First-principles data

At the r²SCAN level, Be₂ZnCdS₄ [Pc, no. 7] shows a calculated bandgap energy of 3.51 eV.